CsSbSe2 [P21/c] was studied in r²SCAN+rVV10, where its E(VB) − E(VB−1) equals 0.00 eV. FrRb2F3 [Immm] was studied in DFT-r2SCAN, where its E(VB) − E(VB−1) equals 0.15 eV. RbLa2C6O6N6Cl [#176] was studied in DFT-r2SCAN, where its E(VB) − E(VB−1) equals 0.00 eV. Within r²SCAN+rVV10, C7H13CoN12 [#2] is found to have an E(VB) − E(VB−1) of 0.06 eV. NaTiF5 [#15] was studied in DFT-r2SCAN, where its E(VB) − E(VB−1) equals 0.00 eV. BaLa4Si3O13 [#173] was studied in DFT-r2SCAN, where its E(VB) − E(VB−1) equals 0.15 eV. Rb2GeSe3 [#12] was studied in r²SCAN+rVV10, where its E(VB) − E(VB−1) equals 0.02 eV. Within r²SCAN+rVV10, Ca3PBr3 [P21/m] is found to have an E(VB) − E(VB−1) of 0.08 eV. BaCaPtO3 [C2/m] was studied in DFT-r2SCAN, where its E(VB) − E(VB−1) equals 0.03 eV. Within DFT-r2SCAN, Na2S2O6 [P-31m] is found to have an E(VB) − E(VB−1) of 0.32 eV. Within r²SCAN+rVV10, Zr2AtCl5 [#38] is found to have an E(VB) − E(VB−1) of 2.56 eV. Within DFT-r2SCAN, Sr2ScO3F [#129] is found to have an E(VB) − E(VB−1) of 0.00 eV. Within DFT-r2SCAN, CaZr(AsO4)2 [#12] is found to have an E(VB) − E(VB−1) of 0.47 eV. Na2PrHoS4 [#10] was studied in DFT-r2SCAN, where its E(VB) − E(VB−1) equals 0.00 eV. ZnAu2O4 [I41/a] was studied in DFT-r2SCAN, where its E(VB) − E(VB−1) equals 0.00 eV. SrCaHf2O6 [#44] was studied in DFT-r2SCAN, where its E(VB) − E(VB−1) equals 0.00 eV.